DFT results

formula & symmetry & case & functional & result \\
\hline
SnSiO$_4$ & #9 & - & DFT (PBE) & conduction-band effective mass 0.75 m_0 \\
Hf$_2$ZrS$_2$Se$_4$ & #8 & two-dimensional structure, 1 layer & PBE0@PBE & electron affinity 4.41 eV \\